BaSrZn2In2 [Cm] was studied in r²SCAN, where its density equals 5.761 g/cm³, its mean distance to the nearest neighbour equals 2.997 Å, its mean distance from Ba to its 16 nearest neighbours equals 3.706 Å and its mean distance from Sr to its 16 nearest neighbours equals 3.694 Å.
Ac4N2Te3 [C2/m] was studied in GGA-PBEsol, where its density equals 7.941 g/cm³, its mean distance to the nearest neighbour equals 2.662 Å, its lattice constant a equals 14.69 Å, its lattice constant b equals 4.382 Å, its lattice constant c equals 10.03 Å and its β of the conventional cell equals 121.3 °.
LiSe₂Y [P3m1, no. 156] was studied in r²SCAN, where its density equals 4.170 g/cm³, its mean distance to the nearest neighbour equals 2.616 Å, its lattice constant a equals 4.109 Å, its lattice constant c equals 6.910 Å and its mean distance from the Se site to its first shell of neighbours equals 2.767 Å.
Within r²SCAN, BeCd₂HgSe₄ [Pmm2, no. 25] is found to have a density of 6.088 g/cm³, a mean distance to the nearest neighbour of 2.453 Å, a lattice constant a of 4.117 Å, a lattice constant b of 8.329 Å, a lattice constant c of 5.969 Å and a mean distance from the Be site to its 4 nearest neighbours of 2.303 Å.